DFT results

P at the Σ19 (116)[1-10] symmetric tilt grain boundary in bcc Mo, one solute atom per 0.61 nm²
functional: r²SCAN
remark: not checked against measurements
free-surface segregation energy from a substitutional site in bulk Mo (negative if bound) (solute left where the cleavage finds it): -3.10 eV